Computed values

| Crystal | Space group | Case | Method | Remark | net magnetic moment μ [μB per atom] |
|---|---|---|---|---|---|
| Co3CuAg4 | P4/mmm | - | PBEsol | - | 0.65 |
| SmSF | R-3m, rhombohedral | - | PBEsol | - | 1.67 |
| nickel cobalt gallium oxide Ni<sub>2</sub>CoGaO<sub>6</sub> | R3, rhombohedral | +2% biaxial strain in the (0001) plane | PBEsol | - | 0.20 |
| La2CrAlO6 | P4/mmm | - | HSE06 | not the ground state | 0.30 |